Within r²SCAN, Y8Ge3SeS4 (R-3m) is found to have a DOS-weighted average of E − E_F over occupied Se 4p states of -4.76 eV, a number of electrons in occupied 3p states per S atom of 4.7 and a DOS-weighted average of E − E_F over occupied S 3p states of -4.97 eV.

ZrAsSe (Immm, no. 71) was studied in r²SCAN, where its DOS-weighted average of E − E_F over occupied Se 4p states equals -3.02 eV.

Within r²SCAN, YbAs (Fm-3m) is found to have a DOS-weighted average of E − E_F over occupied As 4p states of -1.59 eV.

In5I5Br (C2/m) was studied in r2SCAN+rVV10, where its DOS-weighted average of E − E_F over occupied Br 4p states equals -3.52 eV.

Within r2SCAN+rVV10, CsCe₂Se₅ (cesium cerium selenide) (Cmcm, no. 63) is found to have a DOS-weighted average of E − E_F over occupied Se 4p states of -2.44 eV.

chalcopyrite CdSnAs2 (I-42d) was studied in r2SCAN+rVV10, where its DOS-weighted average of E − E_F over occupied As 4s states equals -10.85 eV, its number of electrons in occupied 4p states per As atom equals 4.0 and its DOS-weighted average of E − E_F over occupied As 4p states equals -2.65 eV.

Within r2SCAN+rVV10, Y5As4Te (Immm) is found to have a DOS-weighted average of E − E_F over occupied Te 5s states of -12.67 eV, a number of electrons in occupied 5p states per Te atom of 4.5 and a DOS-weighted average of E − E_F over occupied Te 5p states of -4.30 eV.

Within r2SCAN+rVV10, K₃NpSn₂S₆ (potassium neptunium tin sulfide) (C2/m, no. 12) is found to have a DOS-weighted average of E − E_F over occupied Sn 5s states of -5.44 eV, a number of electrons in occupied 5p states per Sn atom of 1.7, a number of electrons in occupied 3p states per S atom of 4.7 and a DOS-weighted average of E − E_F over occupied S 3p states of -2.74 eV.

Within r2SCAN+rVV10, AuGa2Te4 (P-42m) is found to have a DOS-weighted average of E − E_F over occupied Te 5s states of -11.23 eV, a number of electrons in occupied 5p states per Te atom of 4.2 and a DOS-weighted average of E − E_F over occupied Te 5p states of -2.78 eV.

YScZr2As4 (P2/m) was studied in r²SCAN, where its DOS-weighted average of E − E_F over occupied As 4s states equals -11.53 eV, its number of electrons in occupied 4p states per As atom equals 3.9 and its DOS-weighted average of E − E_F over occupied As 4p states equals -3.53 eV.

Within r2SCAN+rVV10, La₄AsS₃ (I4/mmm, no. 139) is found to have a DOS-weighted average of E − E_F over occupied As 4p states of -2.80 eV, a number of electrons in occupied 3p states per S atom of 4.5 and a DOS-weighted average of E − E_F over occupied S 3p states of -4.55 eV.

Within r²SCAN, Ni₂InS₃ (nickel indium sulfide) (P3̄m1, no. 164) is found to have a DOS-weighted average of E − E_F over occupied S 3p states of -4.16 eV.

La₄Sb₂AsTe (P2/m, no. 10) was studied in r2SCAN+rVV10, where its DOS-weighted average of E − E_F over occupied Sb 5p states equals -2.19 eV, its number of electrons in occupied 4s states per As atom equals 1.5, its DOS-weighted average of E − E_F over occupied As 4s states equals -10.40 eV, its number of electrons in occupied 4p states per As atom equals 3.9, its DOS-weighted average of E − E_F over occupied As 4p states equals -2.40 eV and its number of electrons in occupied 5s states per Te atom equals 1.6.

Within r²SCAN, Pd₂InS₃ (palladium indium sulfide) (P3̄m1, no. 164) is found to have a DOS-weighted average of E − E_F over occupied S 3p states of -4.16 eV.

TiTa₂VC₄ (titanium tantalum vanadium carbide) (P2/m, no. 10) was studied in r²SCAN, where its DOS-weighted average of E − E_F over occupied C 2p states equals -4.41 eV.

Within r2SCAN+rVV10, Y3Te2Se (I4/mmm) is found to have a DOS-weighted average of E − E_F over occupied Se 4p states of -5.33 eV.

Within r2SCAN+rVV10, MgAg₂AsSe₄ (I4̄, no. 82) is found to have a DOS-weighted average of E − E_F over occupied Se 4p states of -3.30 eV.

BaGa2As (Cm) was studied in r2SCAN+rVV10, where its DOS-weighted average of E − E_F over occupied As 4s states equals -10.78 eV, its number of electrons in occupied 4p states per As atom equals 4.0 and its DOS-weighted average of E − E_F over occupied As 4p states equals -2.85 eV.

Within r2SCAN+rVV10, Sn₆SbTe₃Se₂ (C2/m, no. 12) is found to have a DOS-weighted average of E − E_F over occupied Sb 5p states of -2.93 eV, a number of electrons in occupied 5s states per Te atom of 1.8, a DOS-weighted average of E − E_F over occupied Te 5s states of -11.48 eV, a number of electrons in occupied 5p states per Te atom of 4.3, a DOS-weighted average of E − E_F over occupied Te 5p states of -3.02 eV and a number of electrons in occupied 4p states per Se atom of 4.5.

Within r2SCAN+rVV10, CuSnSb₂ (copper tin antimonide) (I4̄2d, no. 122) is found to have a DOS-weighted average of E − E_F over occupied Sb 5s states of -9.24 eV, a number of electrons in occupied 5p states per Sb atom of 3.5 and a DOS-weighted average of E − E_F over occupied Sb 5p states of -2.65 eV.

Sc₅TiAs₆ (scandium titanium arsenide) (C2/m, no. 12) was studied in r²SCAN, where its DOS-weighted average of E − E_F over occupied As 4p states equals -3.10 eV.

BiY₆Sb₂Te₃ (C2/m, no. 12) was studied in r2SCAN+rVV10, where its DOS-weighted average of E − E_F over occupied Sb 5s states equals -10.06 eV, its number of electrons in occupied 5p states per Sb atom equals 3.9, its DOS-weighted average of E − E_F over occupied Sb 5p states equals -3.14 eV, its number of electrons in occupied 5s states per Te atom equals 1.6, its DOS-weighted average of E − E_F over occupied Te 5s states equals -12.79 eV and its number of electrons in occupied 5p states per Te atom equals 4.6.

Y₆As₂PS₃ (C2/m, no. 12) was studied in r²SCAN, where its DOS-weighted average of E − E_F over occupied P 3p states equals -3.45 eV, its number of electrons in occupied 3p states per S atom equals 4.7 and its DOS-weighted average of E − E_F over occupied S 3p states equals -5.26 eV.

La₆Ge₂AsTe₃ (C2/m, no. 12) was studied in r2SCAN+rVV10, where its DOS-weighted average of E − E_F over occupied Ge 4p states equals -1.23 eV, its number of electrons in occupied 4s states per As atom equals 1.5, its DOS-weighted average of E − E_F over occupied As 4s states equals -10.40 eV, its number of electrons in occupied 4p states per As atom equals 3.8, its DOS-weighted average of E − E_F over occupied As 4p states equals -2.40 eV and its number of electrons in occupied 5s states per Te atom equals 1.6.